First-principles data

We ran r2SCAN on Ba2Ga3Si [P-6m2] and found that its barium 5d density of states at the Fermi energy per eV per barium atom is 0.71, its gallium 4s density of states at the Fermi energy per eV per gallium atom is 0.028, its gallium 4p density of states at the Fermi energy per eV per gallium atom is 0.40 and its silicon 3p density of states at the Fermi energy per eV per silicon atom is 0.23. When intermetallic Mn3Pt12Al [P4/mmm, #123] is calculated with r2SCAN, the manganese 3d density of states at the Fermi energy per eV per manganese atom is 0.20, the platinum 5d density of states at the Fermi energy per eV per platinum atom is 0.80 and the aluminum 3p density of states at the Fermi energy per eV per aluminum atom is 0.094. We ran r2SCAN on intermetallic Ca3NiGa2 [Pnma, #62] and found that its calcium 3d density of states at the Fermi energy per eV per calcium atom is 0.44, its nickel 3d density of states at the Fermi energy per eV per nickel atom is 0.59, its gallium 4s density of states at the Fermi energy per eV per gallium atom is 0.025 and its gallium 4p density of states at the Fermi energy per eV per gallium atom is 1.05. We ran r2SCAN+rVV10 on AgBiSn2Te4 [P2/m] and found that its tellurium 5p density of states at the Fermi energy per eV per tellurium atom is 0.086. We ran r2SCAN on intermetallic ScZrGaAl [P2/m, #10] and found that its scandium 3d density of states at the Fermi energy per eV per scandium atom is 0.74, its zirconium 4d density of states at the Fermi energy per eV per zirconium atom is 0.86, its gallium 4s density of states at the Fermi energy per eV per gallium atom is 0.027, its gallium 4p density of states at the Fermi energy per eV per gallium atom is 0.23 and its aluminum 3p density of states at the Fermi energy per eV per aluminum atom is 0.24. When Ca3Ru4Ge4 (calcium ruthenium germanide) [I-43m, #217] is calculated with r2SCAN, the calcium 3d density of states at the Fermi energy per eV per calcium atom is 0.16, the ruthenium 4d density of states at the Fermi energy per eV per ruthenium atom is 0.56, the germanium 4s density of states at the Fermi energy per eV per germanium atom is 0.032 and the germanium 4p density of states at the Fermi energy per eV per germanium atom is 0.16. We ran r2SCAN on intermetallic LaPd2Au3 [P6/mmm, #191] and found that its lanthanum 5d density of states at the Fermi energy per eV per lanthanum atom is 0.43, its lanthanum 4f density of states at the Fermi energy per eV per lanthanum atom is 0.056, its palladium 4d density of states at the Fermi energy per eV per palladium atom is 0.087 and its gold 5d density of states at the Fermi energy per eV per gold atom is 0.054. We ran r2SCAN on HfSc3C2Se2 [P3m1, #156] and found that its scandium 3d density of states at the Fermi energy per eV per scandium atom is 0.51, its hafnium 5d density of states at the Fermi energy per eV per hafnium atom is 0.52, its carbon 2p density of states at the Fermi energy per eV per carbon atom is 0.053 and its selenium 4p density of states at the Fermi energy per eV per selenium atom is 0.051. We ran r2SCAN on FeGeAsO [Pmc21, #26] and found that its iron 3d density of states at the Fermi energy per eV per iron atom is 0.069, its germanium 4s density of states at the Fermi energy per eV per germanium atom is 0.013, its germanium 4p density of states at the Fermi energy per eV per germanium atom is 0.026, its arsenic 4s density of states at the Fermi energy per eV per arsenic atom is 0.001, its arsenic 4p density of states at the Fermi energy per eV per arsenic atom is 0.034 and its oxygen 2p density of states at the Fermi energy per eV per oxygen atom is 0.015. When RuGe [Pnma] is calculated with r2SCAN, the ruthenium 4d density of states at the Fermi energy per eV per ruthenium atom is 1.24, the germanium 4s density of states at the Fermi energy per eV per germanium atom is 0.030 and the germanium 4p density of states at the Fermi energy per eV per germanium atom is 0.20. When ScPd2Cu3 [C2/c] is calculated with r2SCAN, the scandium 3d density of states at the Fermi energy per eV per scandium atom is 0.59, the palladium 4d density of states at the Fermi energy per eV per palladium atom is 0.14 and the copper 3d density of states at the Fermi energy per eV per copper atom is 0.10. We ran r2SCAN on LaNi5P3 [Cmcm] and found that its lanthanum 5d density of states at the Fermi energy per eV per lanthanum atom is 0.66, its lanthanum 4f density of states at the Fermi energy per eV per lanthanum atom is 0.12, its nickel 3d density of states at the Fermi energy per eV per nickel atom is 0.70 and its phosphorus 3p density of states at the Fermi energy per eV per phosphorus atom is 0.37. When intermetallic Mg3Ru2CuSn3 [P-62m, #189] is calculated with r2SCAN, the ruthenium 4d density of states at the Fermi energy per eV per ruthenium atom is 0.89, the copper 3d density of states at the Fermi energy per eV per copper atom is 0.047, the tin 5s density of states at the Fermi energy per eV per tin atom is 0.048 and the tin 5p density of states at the Fermi energy per eV per tin atom is 0.33. We ran r2SCAN on Pt5Ge2 (platinum germanide) [C2/c, #15] and found that its platinum 5d density of states at the Fermi energy per eV per platinum atom is 0.45, its germanium 4s density of states at the Fermi energy per eV per germanium atom is 0.047 and its germanium 4p density of states at the Fermi energy per eV per germanium atom is 0.28. We ran r2SCAN on RbRhUS3 [Cmcm] and found that its rhodium 4d density of states at the Fermi energy per eV per rhodium atom is 0.61, its uranium 6d density of states at the Fermi energy per eV per uranium atom is 0.071, its uranium 5f density of states at the Fermi energy per eV per uranium atom is 1.02 and its sulfur 3p density of states at the Fermi energy per eV per sulfur atom is 0.078. When Sc2Ni3CuSi4 (scandium nickel copper silicide) [P-4m2, #115] is calculated with r2SCAN, the scandium 3d density of states at the Fermi energy per eV per scandium atom is 0.60, the nickel 3d density of states at the Fermi energy per eV per nickel atom is 0.36, the copper 3d density of states at the Fermi energy per eV per copper atom is 0.13 and the silicon 3p density of states at the Fermi energy per eV per silicon atom is 0.27. We ran r2SCAN on Ta5AlSi2 (tantalum aluminum silicide) [I4/mcm, #140] and found that its tantalum 5d density of states at the Fermi energy per eV per tantalum atom is 0.28, its aluminum 3p density of states at the Fermi energy per eV per aluminum atom is 0.034 and its silicon 3p density of states at the Fermi energy per eV per silicon atom is 0.049. When intermetallic Ho5Pd2In4 [Pbam, #55] is calculated with r2SCAN, the holmium 5d density of states at the Fermi energy per eV per holmium atom is 0.78, the palladium 4d density of states at the Fermi energy per eV per palladium atom is 0.11, the indium 5s density of states at the Fermi energy per eV per indium atom is 0.031 and the indium 5p density of states at the Fermi energy per eV per indium atom is 0.37. When IrRh2Co2Ca2B4 [Fmmm, #69] is calculated with r2SCAN, the calcium 3d density of states at the Fermi energy per eV per calcium atom is 0.18, the cobalt 3d density of states at the Fermi energy per eV per cobalt atom is 0.76, the rhodium 4d density of states at the Fermi energy per eV per rhodium atom is 0.27, the iridium 5d density of states at the Fermi energy per eV per iridium atom is 0.22 and the boron 2p density of states at the Fermi energy per eV per boron atom is 0.35. When intermetallic SrPt2Zn2 [I4/mmm, #139] is calculated with r2SCAN, the strontium 4d density of states at the Fermi energy per eV per strontium atom is 0.29, the platinum 5d density of states at the Fermi energy per eV per platinum atom is 0.23 and the zinc 3d density of states at the Fermi energy per eV per zinc atom is 0.008. When intermetallic Ca2MgZn6 [P-3m1, #164] is calculated with r2SCAN, the calcium 3d density of states at the Fermi energy per eV per calcium atom is 0.56 and the zinc 3d density of states at the Fermi energy per eV per zinc atom is 0.006. When Gd4CoI5 (gadolinium cobalt iodide) [P-1, #2] is calculated with r2SCAN+rVV10, the gadolinium 5d density of states at the Fermi energy per eV per gadolinium atom is 0.25, the gadolinium 4f density of states at the Fermi energy per eV per gadolinium atom is 0.017, the cobalt 3d density of states at the Fermi energy per eV per cobalt atom is 0.013 and the iodine 5p density of states at the Fermi energy per eV per iodine atom is 0.020. When Y4P3Se [I4/mmm, #139] is calculated with r2SCAN, the yttrium 4d density of states at the Fermi energy per eV per yttrium atom is 0.32, the phosphorus 3p density of states at the Fermi energy per eV per phosphorus atom is 0.065 and the selenium 4p density of states at the Fermi energy per eV per selenium atom is 0.044. We ran r2SCAN on intermetallic Ba3Au2Zn [Pnma, #62] and found that its barium 5d density of states at the Fermi energy per eV per barium atom is 0.88, its gold 5d density of states at the Fermi energy per eV per gold atom is 0.041 and its zinc 3d density of states at the Fermi energy per eV per zinc atom is 0.005. We ran r2SCAN on intermetallic Au2Bi [I4/mmm, #139] and found that its gold 5d density of states at the Fermi energy per eV per gold atom is 0.079, its bismuth 6s density of states at the Fermi energy per eV per bismuth atom is 0.020 and its bismuth 6p density of states at the Fermi energy per eV per bismuth atom is 0.54. When Pd4AgZn15 [P4/mmm] is calculated with r2SCAN, the palladium 4d density of states at the Fermi energy per eV per palladium atom is 0.13, the silver 4d density of states at the Fermi energy per eV per silver atom is 0.028 and the zinc 3d density of states at the Fermi energy per eV per zinc atom is 0.005. We ran r2SCAN on intermetallic Nb14MoPd [P4/mmm, #123] and found that its niobium 4d density of states at the Fermi energy per eV per niobium atom is 0.82, its molybdenum 4d density of states at the Fermi energy per eV per molybdenum atom is 0.73 and its palladium 4d density of states at the Fermi energy per eV per palladium atom is 0.17. When intermetallic VZn3 [P4/mmm, #123] is calculated with r2SCAN, the vanadium 3d density of states at the Fermi energy per eV per vanadium atom is 1.06 and the zinc 3d density of states at the Fermi energy per eV per zinc atom is 0.011. We ran r2SCAN on Ca3ZnAl3Ge2 (calcium zinc aluminum germanide) [P-62m, #189] and found that its calcium 3d density of states at the Fermi energy per eV per calcium atom is 0.26, its zinc 3d density of states at the Fermi energy per eV per zinc atom is 0.022, its aluminum 3p density of states at the Fermi energy per eV per aluminum atom is 0.32, its germanium 4s density of states at the Fermi energy per eV per germanium atom is 0.052 and its germanium 4p density of states at the Fermi energy per eV per germanium atom is 0.22. When Pd3NiZr2HfAs4 [Pm, #6] is calculated with r2SCAN, the hafnium 5d density of states at the Fermi energy per eV per hafnium atom is 0.14, the zirconium 4d density of states at the Fermi energy per eV per zirconium atom is 0.26, the nickel 3d density of states at the Fermi energy per eV per nickel atom is 0.17, the palladium 4d density of states at the Fermi energy per eV per palladium atom is 0.067, the arsenic 4s density of states at the Fermi energy per eV per arsenic atom is 0.005 and the arsenic 4p density of states at the Fermi energy per eV per arsenic atom is 0.067. We ran r2SCAN on Pd6AgGe [P4/mmm] and found that its palladium 4d density of states at the Fermi energy per eV per palladium atom is 0.62, its silver 4d density of states at the Fermi energy per eV per silver atom is 0.12, its germanium 4s density of states at the Fermi energy per eV per germanium atom is 0.17 and its germanium 4p density of states at the Fermi energy per eV per germanium atom is 0.25. When intermetallic TaNi8 [I4/mmm, #139] is calculated with r2SCAN, the tantalum 5d density of states at the Fermi energy per eV per tantalum atom is 0.24 and the nickel 3d density of states at the Fermi energy per eV per nickel atom is 1.10.